Calculated properties

r2SCAN run on cubic Ir [Fm-3m, cubic], (100) cleavage with H occupying interstitial sites on the fracture plane, 13.54 H atoms/nm² (1 per primitive in-plane cell), charge-neutral supercell, cleaved between atomic layers 1.92 Å apart finished: ideal work of separation (rigid, fully separated) = 2.420 J/m2
r2SCAN run on cubic Mo [Im-3m, cubic], (100) cleavage with He occupying interstitial sites on the fracture plane, helium sheet concentration 2.52/nm², equivalent to 1 in every 4 primitive planar cells, neutral supercell, split at an interlayer distance of 1.58 Å (remark: r2SCAN probably overstates the clean faces' magnetism) finished: ideal work of separation (rigid, fully separated) = 5.699 J/m2
r2SCAN run on Ti2AlC [P63/mmc], cleavage on the (11-20) plane, MAX-phase structure, cut between atomic planes 1.53 Å apart, with Ti, Al and C outermost on both sides (remark: r2SCAN probably overstates the clean faces' magnetism) finished: unrelaxed separation energy at an opening displacement of 0.15 Å = 0.143 J/m2, unrelaxed separation energy at an opening displacement of 0.3 Å = 0.499 J/m2, unrelaxed separation energy at an opening displacement of 0.45 Å = 0.974 J/m2, unrelaxed separation energy at an opening displacement of 0.6 Å = 1.501 J/m2, unrelaxed separation energy at an opening displacement of 0.8 Å = 2.215 J/m2, unrelaxed separation energy at an opening displacement of 1.05 Å = 3.014 J/m2
r2SCAN run on hexagonal Ru [P63/mmc, hexagonal], decohesion at a (0001) layer of copper atoms substituting for ruthenium, copper sheet concentration 7.9/nm², equivalent to 1 in every 2 primitive planar cells, neutral supercell, split at an interlayer distance of 2.13 Å (remark: r2SCAN probably overstates the clean faces' magnetism) finished: unrelaxed separation energy at an opening displacement of 0.25 Å = 0.390 J/m2, unrelaxed separation energy at an opening displacement of 0.45 Å = 0.980 J/m2, unrelaxed separation energy at an opening displacement of 0.55 Å = 1.306 J/m2, unrelaxed separation energy at an opening displacement of 0.65 Å = 1.633 J/m2, unrelaxed separation energy at an opening displacement of 0.9 Å = 2.397 J/m2, unrelaxed separation energy at an opening displacement of 1.4 Å = 3.533 J/m2
r2SCAN run on cubic HfC [Fm-3m, cubic], (100) cleavage, hafnium and carbon in the top layer of each fracture surface, split between planes spaced 2.32 Å apart finished: unrelaxed separation energy at an opening displacement of 1.4 Å = 3.090 J/m2, unrelaxed separation energy at an opening displacement of 1.9 Å = 3.530 J/m2, unrelaxed separation energy at an opening displacement of 2.6 Å = 3.787 J/m2, unrelaxed separation energy at an opening displacement of 3.6 Å = 3.898 J/m2, ideal work of separation (rigid, fully separated) = 3.931 J/m2